Computed values

Q: What does PBEsol give for Sc2InGaAl2N6 in C2, monoclinic (C2 ordered phase, 57% dissimilar pairs)?
A: The cell volume per atom is 10.2 Å^3/atom.

Q: What does PBE give for InAlPSb in R3m (+3% biaxial strain in the (0001) plane)?
A: The cell volume per atom is 29.1 Å^3/atom.